First-principles data

GGA-PBEsol gives a (100) slab of Si3C2Ge (Imm2) (film thickness 9.6 Å) an avg. NN distance rNN of 1.952 Å, a film thickness (nucleus to nucleus) of 9.438 Å and a minimum interatomic distance of 1.799 Å.